| compound | symmetry | system | theory | result |
|---|---|---|---|---|
| iron diselenide | Pa-3, No. 205 | point defect V_Se, under the most favorable growth conditions for the defect | r2SCAN with HSE06 band edges | formation energy for EF in the middle of the band gap 2.14 eV |
| MgEr/GaN(10-10) Schottky junction | - | - | r2SCAN | specific interface energy γi -1.03 J/m2 |
| VRhIrPt | Pmmm, No. 47 | - | r2SCAN + spin-orbit coupling | local orbital moment on Ir for spin quantisation along the c axis 0.055 μ_B; local orbital moment on Pt for spin quantisation along the c axis 0.018 μ_B |
| HgSbP | P3m1, No. 156 | - | r2SCAN+rVV10 | lowest-energy plasmon 14.94 eV; width of the energy range where the principal components of Re ε differ in sign 0.00 eV |
| PbAm2O2 | I4/mmm, No. 139 | - | r2SCAN | lowest-energy plasmon 14.55 eV; fraction of daylight transmitted by a 10-nm-thick film 70 % |
| Ti5Pd4Pt | P4/mmm | - | r2SCAN | principal component of the electric field gradient at the platinum site -7.23 ×10²¹ V/m²; EFG asymmetry parameter η at the Pt site 0.00 |
| YRhIr | Imma | - | r2SCAN | principal component of the electric field gradient at the iridium site -18.8 ×10²¹ V/m²; EFG asymmetry parameter η at the Ir site 0.17 |
| Ba12Pd5Pt | C2/m | - | r2SCAN+rVV10 | principal component of the electric field gradient at the platinum site -1.90 ×10²¹ V/m²; EFG asymmetry parameter η at the Pt site 0.03 |